We ran GGA-PBEsol on Nb4AsP3 [C2, #5] and found that its V/N is 15.9 Å3/atom.
We ran GGA-PBEsol on ZrMn3CoCu [R3m, #160] and found that its V/N is 12.4 Å3/atom.
When LaCuZn2Al [Imm2, #44] is calculated with GGA-PBEsol, the V/N is 18.5 Å3/atom.
When In4GaAsSb4 [Imm2, #44] (+1.2% biaxial strain in the (001) plane) is calculated with r2SCAN meta-GGA, the V/N is 32.9 Å3/atom.
When Ru2Al3 [I4/mmm, #139] (+2% uniaxial strain along [100]) is calculated with GGA-PBEsol, the V/N is 13.6 Å3/atom.
We ran DFT-LDA on CaMg5As4 [P-3m1] (-4.5% biaxial strain in the (10-10) plane) and found that its V/N is 20.1 Å3/atom.
We ran MS1 on InGa5P3Sb3 [P3m1, #156] and found that its V/N is 25.6 Å3/atom.
We ran PET-OMat-S (machine-learned potential) on InGa4N5 [I-4m2, #119] and found that its V/N is 12.6 Å3/atom.
When Co2Ni2GePb [P4mm, #99] is calculated with MACE-MPA-0 (machine-learned potential), the V/N is 14.2 Å3/atom.
We ran GGA-PBEsol on InAlS2 [C2/c, #15] and found that its V/N is 23.2 Å3/atom.
When Rb2Te5 [C2/m] is calculated with r2SCAN meta-GGA, the V/N is 40.4 Å3/atom.
When Ga5AlP5As [P3m1, #156] is calculated with GGA-PBEsol, the V/N is 20.6 Å3/atom.